Simulation summary

Calculations on GaMnNbC (P-6m2, #187) with TASK yield a computed VBM–CBM gap of 0.00 eV.

With MS-B86bl, we obtain for ZnTe (shear strain of +1.2% between the [110] and [001] directions) a computed VBM–CBM gap of 1.32 eV. In experiments on unstrained ZnTe (F-43m), the band gap is 2.26 eV (bulk).

Calculations on gamma-TeO2 (P212121) (-2% uniaxial strain along [001]) with HSE06 yield a computed VBM–CBM gap of 4.20 eV. In the lab, unstrained TeO2 (amorphous) shows an optical gap of 3.79 eV (UV optical absorption).

Calculations on CuCaAsF (P4/nmm, #129) (in the SrCuAsF lattice) with HSEsol yield a computed VBM–CBM gap of 0.00 eV.

With GGA-PBEsol, we obtain for ZnSiP$_{2}$ (Pna2$_{1}$, #33) (uniaxially strained by -1.5% along [100]) a computed VBM–CBM gap of 1.14 eV. In the lab, unstrained ZnSiP2 (I-42d) shows a band gap of 2.13 eV (77 K, pseudodirect or indirect, weak, E perpendicular to c, possibly defect-related, absorption).

With HSE06, we obtain for Co$_{2}$Lu$_{2}$O$_{3}$Se$_{2}$ (I4/mmm, #139) (remark: not the ground state; doubtful) a computed VBM–CBM gap of 0.23 eV.

With PBEsol+SOC, we obtain for AuRh$_{2}$ (P-3m1, #164) a computed VBM–CBM gap of 0.00 eV.

Calculations on NaLiZnTe2 (P3m1) with TPSSh yield a computed VBM–CBM gap of 1.66 eV.

With HSE06, we obtain for Hf$_{5}$C$_{4}$N (Immm, #71) a computed VBM–CBM gap of 0.00 eV.

With DD-r2SCANH, we obtain for Al5InP2As4 (P3m1) (+2% uniaxial strain along [1-100]) a computed VBM–CBM gap of 1.53 eV.

With r²SCAN, we obtain for AlCuPt (Imma, #74) a computed VBM–CBM gap of 0.00 eV.

Calculations on MnBSbO (Pmc2$_{1}$, #26) (in the MnBAsO lattice) with HSE06 yield a computed VBM–CBM gap of 0.00 eV.